{"compound": "InAl5N3As3", "space_group": "Cm", "system": "substitutional P impurity at the As site (site 2 of 3), 1/9 substitution", "method": "DFT-PBEsol", "substitutional energy [eV]": -0.5}
{"compound": "Li3Tl", "space_group": "Fm-3m", "system": "Cd substituting for Tl, 1 in 8", "method": "r2SCAN+SOC", "remark": "doubtful: it includes the strain energy of another functional's geometry", "substitutional energy [eV]": 0.4}
{"compound": "Ti2CrCoPt2Al2", "space_group": "P-4m2", "system": "substitutional Cu impurity at the Pt site (site 1 of 2), 1/8 substitution", "method": "DFT (r2SCAN)", "remark": "doubtful", "substitutional energy [eV]": 2.5}
{"compound": "Ba2Zn6Sn3", "space_group": "P31m", "system": "substitutional La impurity at the Ba site, 1/6 substitution", "method": "DFT (r2SCAN)", "substitutional energy [eV]": -0.4}
{"compound": "In7P3As3Sb", "space_group": "Imm2", "system": "substitutional Te impurity at the P site (site 2 of 3), 1/6 substitution", "method": "vdW-DF-C09", "remark": "doubtful: it includes the strain energy of another functional's geometry", "substitutional energy [eV]": 0.5}
{"compound": "Sn2Se3Te", "space_group": "Pm", "system": "substitutional Ge impurity at the Sn site (next to 5 Se and 1 Te), 1/8 substitution", "method": "r2SCAN+D3(BJ)", "substitutional energy [eV]": 1.0}
{"compound": "Y4InSnC2", "space_group": "P-6m2", "system": "substitutional Pb impurity at the In site, 1/4 substitution", "method": "DFT-PBEsol", "remark": "doubtful", "substitutional energy [eV]": -0.6}
{"compound": "zinc-blende GaSb", "space_group": "F-43m", "system": "Si substituting for Sb, 1 in 16", "method": "DFT-PBEsol", "remark": "doubtful", "substitutional energy [eV]": 0.5}